Computed values

Crystal, Case, Theory, Remark, Intrinsic coercive field from the path's steepest slope (forward) [MV/cm], Intrinsic coercive field from the path's steepest slope (backward) [MV/cm]
"La,Mo-codoped polar orthorhombic Hf0.5Zr0.5O2 (Pca2₁) with 12.5% La and 6.25% Mo on the cation sites", "zero stress, single Hf13Zr13La4Mo2O64 SQS, homogeneous polarization switching via Pbcm, O ions crossing the cation planes", r2SCAN+rVV10, this method missed its lab check; real films switch at far lower fields, 15.7, 21.0
polar o-ZrO2 with 12.5% of the cations replaced by Gd and 3.12% of the O sites left vacant as compensation, "(001) layer under equibiaxial strain of +2%, one Zr28Gd4O62 special quasi-random cell, domain-wall-free switching with interchange of spacer and polar sublayers", r2SCAN+rVV10, this method missed its lab check; a more distorted form of the stress-free polar phase is lower; real films switch at far lower fields, 5.2, 4.7
polar orthorhombic (Pca21) Hf0.5Zr0.5O2 with Er on 6.25% of the cation sites and compensating vacancies on 1.56% of the O sites, "(111) film at -2% biaxial strain, one quasi-random Hf15Zr15Er2O63 cell, uniform polarization reversal with the polar and spacer layers swapping roles", r2SCAN+rVV10, this method missed its lab check; real films switch at far lower fields, 8.5, 7.6
"Ce-substituted Pca2₁ Hf0.5Zr0.5O2, 12.5% of cation sites", "film orientation (111), biaxial strain 0%, one Hf14Zr14Ce4O64 SQS, switching path: uniform, via tetragonal", LDA, the same calculation in r2SCAN+rVV10 missed its lab check; real films switch at far lower fields, 8.9, 8.4
Pca21-phase ZrO2 doped with 6.25% La and 6.25% Sc (cation-site basis) and containing 3.12% compensating O vacancies (O-site basis), "σ = 0, one Zr28La2Sc2O62 SQS supercell, coherent polarization reversal with polar/spacer layer exchange", r2SCAN, the same calculation in r2SCAN+rVV10 missed its lab check; a more distorted form of the stress-free polar phase is lower; includes an atom's hop to another site; real films switch at far lower fields, 6.5, 5.7
polar orthorhombic (Pca21) ZrO2 with Si on 3.12% of the cation sites and Sn on 3.12% of the cation sites, "stress-free, one quasi-random Zr30SiSnO64 cell, uniform polarization reversal through the tetragonal structure", r2SCAN+rVV10, this method missed its lab check; the path passes a structure below both polar states; real films switch at far lower fields, 8.0, 6.5
"beryllium- and germanium-codoped wurtzite GaN, with 12.5% and 12.5% of cation sites occupied, respectively", "stress-free, one Ga36Be6Ge6N48 SQS, homogeneous ferroelectric reversal along the path through the layered-hexagonal nonpolar reference", LDA, the same calculation in r2SCAN+rVV10 missed its lab check; real films switch at far lower fields, 36.5, 36.8
polar orthorhombic (Pca21) ZrO2 with Lu on 6.25% of the cation sites and compensating vacancies on 1.56% of the O sites, "(001) film at 0% biaxial strain, one quasi-random Zr30Lu2O63 cell, uniform polarization reversal through the tetragonal structure", r2SCAN+rVV10, this method missed its lab check; real films switch at far lower fields, 8.0, 6.7